According to HSE06 on r2SCAN geometries, an In atom (bonded to 6 O; 3.39 Å from the defect) at interstitial H (charge -1; as H on metal; nearest metals In at 1.8 Å, In at 1.9 Å, Zn at 2.6 Å, Ga at 2.8 Å and In at 3.4 Å) in a-InGaZnO4 at a low density of 5.24 g/cm³ (remark: such values missed their lab check, which had only other elements; a learned potential made the glass; usually not the lowest form at this charge; includes a lasting rearrangement of the glass) has a ¹¹⁵In quadrupolar coupling constant C_Q of 83 MHz.